Computed values

Q: What does rev-vdW-DF2 give for SiF2(CH3)2 adsorbed on Mo(110)?
A: The d(F_ads–Mo_surf), shortest is 2.44 angstrom, the length of the C–Si bond in the adsorbed state is 1.84 angstrom and the length of the longest Si-F bond within the adsorbed species is 1.65 angstrom.

Q: What does rev-vdW-DF2 give for Mo(NH₂)(PF₃)₅* on the Mo/N-terminated β-Mo₂N(001) surface?
A: The d(F_ads–Mo_surf), shortest is 2.41 angstrom, the d(N_ads–Mo_surf), shortest is 2.19 angstrom, the length of the longest Mo-P bond within the adsorbed species is 2.38 angstrom, the length of the longest F-P bond within the adsorbed species is 1.65 angstrom and the length of the Mo–N bond in the adsorbed state is 2.32 angstrom.